{"formula": "Ru at the Σ3(111)[1-10] symmetric tilt CTB of fcc Ir", "case": "number of solute atoms per unit GB area = 1.3 nm⁻²", "xc": "GGA-PBEsol", "remark": "the same calculation in r2SCAN missed its lab check; the solute's site lies off the boundary plane", "minimum segregation energy over all sites, relative to the most stable bulk Ir site (negative if bound) [eV]": -0.04}